CsPbBr3 (cesium lead bromide) (space group R-3c) by LDA => calculated Eg^dir 1.483 eV
Rb2PtC2 (rubidium platinum carbide) (space group P-3m1), lattice fixed to that of Cs2PtC2 by HSE06 => calculated Eg^dir 1.666 eV
ordered Mg0.25Cd0.5Zn0.25S (space group P-42m) by HSE06 => calculated Eg^dir 2.863 eV, mh* (harmonic average over directions) 0.476 mₑ
Ba2SiO4 (space group Fddd), lattice fixed to that of Sr2SiO4 by PBE0+SOC => calculated Eg^dir 6.806 eV
Ca2MgS3 (space group Cc) by r2SCAN => calculated Eg^dir 4.090 eV
Ga4SnSb2S (space group I-42m) by HSE06 => calculated Eg^dir 0.681 eV
CdTlGaSe2Te2 (space group C2), lattice fixed to that of CdInGaSe2Te2 by r²SCAN50+SOC => calculated Eg^dir 3.083 eV
FrLuTe2 (space group P63/mmc) by PBEsol => calculated Eg^dir 1.480 eV
CdGa4P4Se (space group R3m) by HSE06 => calculated Eg^dir 2.171 eV
CaO2 (calcium oxide) (space group Immm), -2.25% equibiaxial strain in (100) by LDA => calculated Eg^dir 2.339 eV
ordered LiNaSe0.5Te0.5 (space group P4mm) by PBEsol+SOC => calculated Eg^dir 1.299 eV
LuScTa2O8 (lutetium scandium tantalum oxide) (space group C2) by HSE06 => calculated Eg^dir 5.655 eV
ordered K0.5Na0.5TlCl2 (space group P2/m), lattice fixed to that of KNaTl2Br4 by HSE06 => calculated Eg^dir 4.524 eV
TeP2O6F2 (space group P-3) by HSE06+D3 => calculated Eg^dir 5.135 eV
Ga4Se3S (space group P63mc), -1.2% biaxial strain in the (0001) plane by TASK => calculated Eg^dir 2.671 eV
AgBO2 (space group C2/m) by GW (G0W0 from r²SCAN) => calculated Eg^dir 3.707 eV